DFT results

formula & system & functional & remark & net Ru gain per ALD cycle at a substrate temperature of 100 °C [atoms/nm²] & net Ru gain per ALD cycle at a substrate temperature of 200 °C [atoms/nm²] & net Ru gain per ALD cycle at a substrate temperature of 300 °C [atoms/nm²] & net Ru gain per ALD cycle at a substrate temperature of 400 °C [atoms/nm²] \\
\hline
thermal ALD of Ru on Ru(0001) from Ru(C6H6)(tmm), then CH3OH & doses: 10 Pa for 2 s then 100 Pa for 10 s, with 5 s purges, tmm: trimethylenemethane & a mean-field microkinetic model on r2SCAN+rVV10//rev-vdW-DF2 (worse than guessing on published processes) & this model missed its lab check; the model has no sink for the precursor's carbon, so any that stays limits growth; no growth of Ru, with solid C favoured; that may be false, as this functional puts deposition too far uphill & 0.00 & 0.00 & 0.00 & 0.00 \\